Computed values

With r2SCAN+rVV10, we obtain for the etch step (*O)3Si(OCH3) + H2O(g) → (*O)2Si(OCH3)(OH) + *OH (H2O breaking the Si-O back bond) on α-cristobalite SiO2(101) with 4.9 OCH3 per nm² (1.63 nm² cell) (remark: charges from the smooth valence density) a total Bader charge of the gas-derived atoms at the transition state of -0.07 e and a sum of the Bader charges of the atoms from the gas phase (products adsorbed) of -0.11 e.
Calculations on the etch step F2(g) → F (on 1 Cu) + F (on 3 Cu), with the surface's Cu-Cu and Cu-Cu formed, and Cu-Cu and Cu-Cu parted (F2 breaking its F-F bond) on clean (111) facet of Cu2O (supercell cross-section 1.24 nm²) with r2SCAN+rVV10 (remark: a state is metallic, and so sensitive to the k-mesh; the surface is metastable, as it has a lower form; charges from the smooth valence density) yield a sum of the Bader charges of the atoms from the gas phase (products adsorbed) of -1.45 e.